Formula, Symmetry, Case, Theory, Remark, Result
"silylated SiO2 (α-cristobalite, (101) face) with 2.4 –OSi(CH₃)₃ and 2.4 residual OH per nm²", -, "C atom (in C2H2; bonded to H and C, and to C of the surface) of reacted C2H2 (turned into C3H5 (with CH3 from the slab, on Si)), coverage 0.61 per nm²", r²SCAN+rVV10, one of several forms of this termination; other products may be lower, bond length C-H 1.09 Å; bond length C-C 1.34 Å; bond length C-C (to the surface) 1.49 Å; height above the adsorbate-free surface's top heavy atom -1.7 Å
CdSe, P63mc, "Cu substituting for Cd at the I2 intrinsic stacking fault on (0001), charge -1, relative to its site in the bulk on the polar fault's lower-energy side", HSE06 on r²SCAN geometries (VASP), not checked against measurements; uncertain by about 0.01 eV from the potential step across the fault, "site energy (0.4 Å from the fault's middle towards the cation face, in cubic stacking) 0.007 eV; site energy (3.1 Å from the fault's middle towards the anion face, in cubic stacking) 0.040 eV; site energy (4.0 Å from the fault's middle towards the cation face, in hexagonal stacking) 0.003 eV"
4H-SiC, P63mc, "Fe on Si's site, 4H polytype, hexagonal (h) Si site, charge +2, 2 unpaired electrons, no free-carrier scattering, 1e20 defects/cm³", r²SCAN + T-matrix and Boltzmann transport, this method missed its lab check on dopants that give free carriers; the defect's scattering is probably a little low; leaves out scattering by the defect's spin or reorientation, lattice thermal conductivity at 300 K (perpendicular to c) 239 W/(m K); lattice thermal conductivity at 300 K (along c) 212 W/(m K)
SnS2-supported PtSSe layer (S-Pt-Se upward) in AbC AcB registry, -, "sites lettered from the bottom, anions in capitals, strained to a common lattice", optB86b-vdW, not checked against measurements; sensitive to the choice of valence shells, interlayer spacing between the facing atomic planes 2.912 Å
"Hf0.25Zr0.75O2 + 6.25 at.% Ba (cation basis), orthorhombic Pbca, antipolar, with 3.12% of O sites empty to balance the dopant charge", -, "stress-free, one quasi-random Zr23Hf7Ba2O62 cell", DFT (PBEsol), not checked against measurements, energy relative to the polar Pca21 phase -20.6 meV per formula unit
cubic Y2O3, -, "Zr atom occupying an Y lattice site paired with a Zr atom occupying an Y lattice site (ZrY–ZrY), charge -1, spin 1/2, on the Y site with 6 O at a mean 2.28 Å and the Y site with 6 O at a mean 2.28 Å, about C1 symmetry, nucleus: O with 4 Y at 2.24 to 2.34 Å, 4.05 Å from the atom with the most spin", PBEsol on HSE06 geometries, -, isotropic ¹⁷O hyperfine coupling a -8.84 MHz; axial ¹⁷O hyperfine coupling b (A∥ = a + 2b) -2.12 MHz; quadrupole coupling eQVzz/h of ¹⁷O -0.79 MHz; net spin on the atom (in its Voronoi cell) 0.042 electrons
surface-bound CNH on aluminum-terminated Ni2Al3(10-11), -, -, rev-vdW-DF2, this method missed its lab check, "formation energy (against CH4(g), NH3(g) and H2(g)) 1.41 eV"
W, Im-3m, "Ir diffusion by exchange with a vacancy, on W's site, paired with a vacancy of W", DFT (r2SCAN), this method missed its lab check on differences between solutes, activation energy of diffusion with equilibrium vacancies 4.67 eV; activation energy of diffusion at a fixed vacancy concentration 1.06 eV
a-InZnO (In:Zn = 2:1), -, "In atom (bonded to 6 O; 3.93 Å from the defect) at an O vacancy (charge +2; the missing O was bonded to 4 In; nearest metals In at 2.4 Å, In at 2.4 Å, In at 2.7 Å, In at 2.9 Å and Zn at 3.6 Å)", DFT (r2SCAN), "not checked against measurements; a learned potential made the glass; without the cell's charged background, about 0.2 eV higher per unit of positive charge; with the core hole its sign may differ", initial-state In 1s binding-energy shift (relative to its element's mean in the defect-free film) 0.35 eV; initial-state In 1s binding-energy shift (relative to the same atom without the defect) 0.00 eV
"Si(100)-(2×1), with one F on each dimer atom", -, "surface Si atom (bonded to 3 Si, and to N of the adsorbate; 1.4 Å below the adsorbate-free surface's top heavy atom) beside reacted HfCp(NMe2)3 (split into C9H17FHfN2 (with F from the slab, with no bond to the surface) and C2H6N (on Si)), coverage 0.85 per nm²", r²SCAN on r²SCAN+rVV10 geometries, other products may be lower, Bader charge of Si (ground state) 1.05 e
TiC, Fm-3m, interstitial Ga diffusion, optB86b-vdW on r²SCAN geometries, not checked against measurements, "migration barrier (in all three dimensions) 3.16 eV; solution energy at the highest saddle (against bulk Ga) 9.18 eV; energy of the true interstitial above the lowest form, where it takes a host atom's site 1.31 eV; migration barrier as a true interstitial, never resting on a host atom's site 1.85 eV"
H-terminated Si0.5Ge0.5(100)-(2×1) (one H per dimer atom) after addition of 0.8 HCl per nm², -, "recoil ejection of H from the surface, kick along the outward normal to the H atom, which has 1 H-Ge bond to the surface and lies 0.41 Å below the highest atom, 1.22 nm² cell at 0 K, one trajectory after a recoil of 3.327 eV", r²SCAN molecular dynamics, -, gain in potential energy (at 2.26 fs) 1.02 eV; gain in potential energy (at 5.26 fs) 2.29 eV; gain in potential energy (at 9.74 fs) 2.82 eV; gain in potential energy (at 16.1 fs) 3.04 eV